β-Si3N4(0001) slab covered with 6.0 F/nm² and 6.0 NH/nm², etch step (*N)SiF3 + COF2(g) → *N(COF) + SiF4(g) (COF2 breaking the last Si-N back bond; once the site has reacted with 2 HF), simulation cell of 1.50 nm² | RPBE//r2SCAN+rVV10 (remark: not checked against measurements) | reactant adsorption energy (negative if bound) 0.14 eV | reaction energy from separated reactants to separated products -1.05 eV | rxn energy (sep. reactants → sep. products, best site found) -1.19 eV | energy of the adsorbed products relative to the separated reactants -0.88 eV
Ge(111) with a monolayer of H (one on each outermost Ge atom), etch step (*Ge)GeH2(OH) + HF(g) → *GeH + GeH2F(OH)(g) (HF breaking the last Ge-Ge back bond), simulation cell of 1.25 nm² | HSE06-D3(BJ)//r2SCAN+rVV10 with a CCSD(T) cluster correction (remark: not checked against measurements) | reactant adsorption energy (negative if bound) -0.45 eV | reaction energy from separated reactants to separated products 0.02 eV | energy of the adsorbed products relative to the separated reactants -0.22 eV | desorption energy E_des of the volatile product 0.24 eV
Si(100)-(2×1) with one OH and one H on each dimer, all OH on the same side of the dimer row, etch step (*Si)2(*SiH)Si(OH) + HBr(g) → (*Si)2(*SiH)SiBr + H2O(g) (HBr replacing OH), surface area of 1.18 nm² per cell | ωB97M-V//r2SCAN+rVV10 with a CCSD(T) cluster correction (remark: not checked against measurements; a proton is already shared or passed in the adsorbed state; the surface is metastable, as it has a lower form) | adsorption energy before reaction (negative if bound) -0.37 eV
SiO2(101) (α-cristobalite, 4.9 single silanols/nm²), reaction Al-O-H* + InMe3 → Al-O-InMe2* + CH4 (next cycle's ligand exchange; following O-H* + AlMe3 → O-AlMe2* + CH4 and then O-AlMe2* + H2O → O-AlMe(OH)* + CH4 and then O-AlMe(OH)* + H2O → O-Al(OH)2* + CH4; the grafted Al is bonded to one O and one OH of the surface), in-plane supercell area of 1.63 nm² | HSE06-D3(BJ)//r2SCAN+rVV10 (remark: not checked against measurements; the reference surface relaxed to a lower form; the starting fragment isn't quite the equation's) | reactant adsorption energy (negative if bound) -1.12 eV | reaction energy from separated reactants to separated products -1.95 eV | ΔE (separated reactants → adsorbed products, before desorption) -2.20 eV | volatile by-product desorption energy 0.24 eV